DFT results

r2SCAN+D3(BJ) run on TeSe3O8 (space group Ama2) (remark: doubtful: the cell and its end members may not have kept one structure) finished: energy of mixing from SeO2 and TeO2 in the P42/mbc structure = 2.987 meV/atom